Simulation summary

formula & symmetry & system & method & remark & result \\
\hline
a Ga vacancy near the interface of SiO2 on the polar faces of Al0.25Ga0.75N & - & 0.8 Å into the Al0.25Ga0.75N from interface 1, the metal face, (0001), of Al0.25Ga0.75N against SiO2, at a site bonded to 3 N + 1 O & r²SCAN & one site in one model; includes a wider rearrangement of the stack; the same calculation in HSE06 missed its lab check & defect effective U parameter centered on charge state +1 0.27 eV \\
reaction Cu(hfac)(cod)* → Cu(CF3C(O)CC(CF3)O)(cod)* + H* on Al-terminated θ-CuAl2(001) precovered with 1.6 hfac per nm² & - & 1.83 nm² cell, cod: 1,5-cyclooctadiene, hfac: hexafluoroacetylacetonate & optB88-vdW//rev-vdW-DF2 & the same calculation in rev-vdW-DF2 missed its lab check on clean surfaces' barriers; the surface itself rearranges; the layer rearranges into a higher form than its reference, and a lower one may exist; the clean surface was searched harder than the layer; it binds differently on the clean surface & difference in gas-referenced transition-state energy between the covered and clean surfaces (covered − clean) 0.59 eV \\
α-cristobalite SiO2(101) with a single-silanol density of 4.9 nm⁻² & - & band of the antisymmetric deformation of CH3 bonded to O (2 modes per cell) at the reacting site after the step O-HfCl3* + MeOH → O-HfCl2(OMe)* + HCl (earlier: HfCl4 binds at O-H and loses Cl as HCl), in-plane cell area of 1.6 nm² & rev-vdW-DF2 & not checked against measurements; the product may have lower forms & out-of-plane IR intensity per cell 4.7 km/mol \\
elementary step *CH3CH2OH → *CH3CHOH + *H on Ru(0001) in the presence of 1.9 adsorbed MeCp per nm² & - & in-plane cell area 1.59 nm² & harmonic transition-state theory on r²SCAN+rVV10//rev-vdW-DF2 & the same calculation in rev-vdW-DF2 missed its lab check on clean surfaces' barriers & 200 °C forward rate constant, log10(k/s⁻¹) 4.7; 300 °C forward rate constant, log10(k/s⁻¹) 6.2; 400 °C forward rate constant, log10(k/s⁻¹) 7.2; log10(k_rev/s⁻¹) at 300 °C, per site at unit coverages 3.0 \\
cubic AlAs & - & Mn_i center & r²SCAN with HSE06 band edges & a lower state may be missing & E_ZPL (hole capture, initial charge +1) 1.33 eV; Franck-Condon shift d_FC for capture of a hole by a center of charge +1 0.41 eV; mean phonon energy ħω for hole capture at q = +1 32 meV; lower bound on the electron–phonon coupling strength (Huang–Rhys S) for hole capture at defect charge +1 13.0; classical energy barrier for hole capture by multiphonon emission at charge +1 0.52 eV; FWHM at 300 K of the luminescence from hole capture by a centre of charge +1 0.36 eV \\
amorphous In-Ga-O with In:Ga = 1:2 & - & O atom (neighbours Ga at 1.84 Å (which has 5 O), Ga at 1.90 Å (5 O), In at 2.12 Å (6 O)), no defects, quench #4, broadening = 1 eV, energy calibrated to expt. ZnO peak & r²SCAN with half a core hole & not checked against measurements; a learned potential made the glass & maximum cross-section σ_max of the 1st of 2 O K-edge absorption peaks 1.08 Mb; σ_peak (O K-edge, 2nd of 2 peaks) 0.95 Mb \\
amorphous 5:1:3 indium-gallium-zinc oxide & - & O atom (neighbours Zn at 1.92 Å (which has 5 O), In at 2.12 Å (5 O), Zn at 2.13 Å (4 O), In at 2.17 Å (6 O); 2.51 Å from the defect) at interstitial H (charge -1; as H on metal; nearest metals Zn at 1.7 Å, In at 1.9 Å, In at 2.7 Å, In at 3.3 Å and Ga at 3.3 Å) & LAK on r²SCAN geometries & such values missed their lab check; a learned potential made the glass; usually not the lowest form at this charge & ¹⁷O C_Q 2.40 MHz; η_Q 0.32 \\
hydroxyl-terminated bixbyite Y2O3(111) with 3.1 bridging OH groups per square nanometer & - & F atom (in C2F3O2; bonded to C, and to Y of the surface) of the adsorbed product of the step OH* + CF3COOH → O2CCF3* + H2O, adsorbate coverage of 0.52 per nm² & r²SCAN+rVV10 & the product may have lower forms & F–C bond length 1.37 Å; F–Y bond length to the surface 2.63 Å; z coordinate relative to the highest non-hydrogen atom of the slab without adsorbate 0.8 Å \\
alpha-Al2O3 & R-3c & Y_Al-C_O pair, charge 0, spin 1, about C1 symmetry, nucleus: C with 3 Al at 1.93 to 2.10 Å and 1 Y at 2.35 Å, part of the defect and with the most spin & DD-PBE0 on HSE06 geometries & - & A_iso(¹³C) 29.9 MHz; dipolar part of the ¹³C hyperfine interaction, (A∥ − A_iso)/2 -35.2 MHz; Voronoi spin population of the atom 1.494 electrons \\
MgAl2O4 spinel & Fd-3m & Ni_Al center & HSE & - & r_min(Ni–O), charge state q = +1 1.87 Å; off-centre displacement of the Ni atom at charge +1 0.00 Å; r_min(Ni–O), charge state q = 0 1.89 Å; off-centre displacement of the Ni atom at charge 0 0.00 Å; r_min(Ni–O), charge state q = -1 2.05 Å; off-centre displacement of the Ni atom at charge -1 0.00 Å \\
the reaction Ni(CH3C(CH2)CH3)Cl* → NiCl* + CH3C(CH2)CH3* on Al-terminated Ni2Al3(10-11) & - & - & RPBE//rev-vdW-DF2 & - & forward barrier E_a,fwd, referenced to the adsorbed reactant 0.52 eV \\
aqueous cleavage of the Hf-O bond of Hf(OH)3-OY(OH)2(H2O) (a cluster model of doped or mixed HfO2) by F⁻ & - & 3 additional explicit waters, etchant concentration 1 mol/L, via initial coordination of the entering group to the metal & B3LYP-D4/C-PCM & this method missed its lab check; the metal has fewer neighbors than in many solids, so may react far more easily than its film; the metal may hold too few waters; ωB97M-V's barriers on metals are below measured ones; forms with a further bridge, which can be much lower, were left out & increase in Gibbs energy at 25 °C across the pair of points setting the barrier in ωB97M-V 37.5 kJ/mol \\
baddeleyite-type HfO2 & - & Sn_Hf-S_O pair, ground-state structure at each charge state q & DD-r²SCAN & not checked against measurements & relaxation volume (charge state -2, electron reservoir at the VBM) 18.5 Å3; defect relaxation volume in charge state -2 at E_F = E_CBM 16.0 Å3; formation energy shift per percent of tensile biaxial (001) strain, q = -2, at E_F = E_V -547 meV/%; strain sensitivity of the charged-state formation energy at the VBM, q = -2, uniaxial tensile stress along [100], signed per unit tensile strain -171 meV/% \\
MgO & Fm-3m & B_Mg-B_Mg pair, charge +1, spin 1/2, about C2 symmetry, nucleus: O with 6 Mg at 2.08 to 2.20 Å, 2.79 Å from the atom with the most spin, mean of 2 alike & DD-PBE0 on HSE06 geometries & this charge is never the stable one & isotropic hyperfine interaction with the oxygen-17 nucleus -1.58 MHz; ¹⁷O anisotropic HFCC A_aniso (A∥ = A_iso + 2A_aniso) -0.32 MHz; oxygen-17 quadrupole coupling constant (QCC) 0.65 MHz; Voronoi spin population of the atom 0.000 electrons \\
the reactant complex of the gas-phase oxidative addition Ir(Me-amd)(CO)2 + HI → IrH(Me-amd)I(CO)2 & - & singlet; Me-amd: N,N'-dimethylacetamidinate & PW6B95-D3(BJ)//ωB97X-D3(BJ) & not checked against measurements & ΔH_298 with respect to the isolated reactants -42.9 kJ/mol \\
F-covered AlN(0001) (3 F per 4 topmost Al) & - & surface Al atom (bonded to 3 N and F; 1.8 Å below the adsorbate-free surface's top heavy atom; Al-N 1.87 to 1.93 Å, Al-F 1.91 Å) beside intact adsorbed Hf(NMe2)4, adsorbate coverage of 1.00 per nm² & r²SCAN ΔSCF on r²SCAN+rVV10 geometries & its lab check passed, but had no case like this; the slab has an unscreened polarization field; partly dissociated, with a bond stretched by over 18%; the slab's own field lowers the top's lines by roughly 0.55 eV against the substrate's; its calibration, in a metal, may not carry over; a bond of the surface opens & Al 2p3/2 BE (vs. E_vac of the adsorbate-free surface, one-point calibration to experiment) 80.82 eV \\
cubic CdTe & - & Al_i center & r²SCAN+rVV10 & - & Bader charge on Al for defect charge state q = +3 1.99 e \\
amorphous In-Ga-Zn oxide (In:Ga:Zn = 2:1:3) & - & O atom (bonded to 2 In and 2 Zn; 3.12 Å from the defect) at an O vacancy (charge 0; the missing O was bonded to 3 In and 1 Zn; nearest metals In at 1.7 Å, Zn at 1.9 Å, In at 2.5 Å, In at 2.6 Å and In at 3.2 Å) & r²SCAN & not checked against measurements; a learned potential made the glass; includes a lasting rearrangement of the glass; with the core hole its sign may differ & initial-state ΔBE(O 1s) vs. the O mean in the defect-free film 0.33 eV; ΔE_B(O 1s, initial state) with respect to the same site in the defect-free cell 0.10 eV \\
wz-AlN:In,Lu with 4.17% In and 4.17% Lu as percentages of all cation sites & - & zero external stress, single Al44In2Lu2N48 SQS cell, concerted ferroelectric switching via layered hexagonal geometry & r²SCAN+rVV10 & - & volume per cation at the transition state 20.39 Å3; (c/a)_TS 1.290; theoretical bandgap (at the transition state) 3.30 eV \\
bare tetragonal SrTiO3(001), SrO-ended & - & ordered monolayer of the phosphonic acid C6H7O3P (R-PO(OH)2 → RPO3H* + H*, R = phenyl, H* on a surface anion), 3.3 molecules per nm², 1 per cell & rev-vdW-DF2 & this kind of calculation missed its lab check; such changes were mostly too negative; protons moved, so the layer isn't quite the equation's product & work function shift ΔΦ on coating (vacuum-level step, excluding band bending) 2.40 eV \\
zincblende InP & - & V_In-Si_In pair, ground-state structure at each charge state q & r²SCAN & - & lowest eigenvalue of the elastic dipole tensor in charge state -1, with the Fermi level at the VBM (positive for lattice expansion) -18.5 eV; middle eigenvalue of the elastic dipole tensor, charge state -1, E_F at the valence band maximum (positive for lattice expansion) -14.1 eV; maximum eigenvalue of the elastic dipole tensor P_ij for q = -1 and E_F = E_VBM (positive = expansive) -11.4 eV \\
amorphous 1:1:4 indium-gallium-zinc oxide & - & Zn atom (bonded to 4 O and 1 H; to 4 O without the defect; 1.71 Å from the defect) at an O vacancy with one H 3.0 Å away (charge -1; as H on metal; the missing O was bonded to 1 In and 2 Zn; the metals nearest to the vacant site are In at 1.5 Å, Zn at 1.7 Å, Zn at 2.6 Å, Ga at 3.1 Å and Zn at 3.1 Å) & r²SCAN & not checked against measurements; a learned potential made the glass; metals trap two of the electrons, and in HSE06 such forms are almost never as stable as charge +1; without the cell's charged background, about 0.2 eV higher per unit of positive charge; with the core hole its sign may differ & initial-state ΔBE(Zn 1s) vs. the Zn mean in the defect-free film 0.07 eV; ΔE_B(Zn 1s, initial state) with respect to the same site in the defect-free cell -0.23 eV \\
CuCl(110) surface & - & reaction Cu* + Cl* + HI(g) → Cu vacancy + CuI(g) + HCl(g) at a top Cu atom (originally bonded to 3 Cl), surface area of 1.60 nm² per cell & ωB97M-V//r²SCAN+rVV10 & r2SCAN+rVV10 missed its lab check on which materials etch; the whole slab distorted, so it may not be the real surface & overall ΔE per removed atom 2.29 eV \\
the reaction CHCHCHCCH* → CHCHCH* + CHC* on Al-terminated NiAl(100) & - & - & harmonic transition-state theory on RPBE//rev-vdW-DF2 & - & 200 °C forward rate constant, log10(k/s⁻¹) -4.0; 300 °C forward rate constant, log10(k/s⁻¹) -1.0; 400 °C forward rate constant, log10(k/s⁻¹) 1.1; log10(k_rev/s⁻¹) at 300 °C, per site at unit coverages -1.4 \\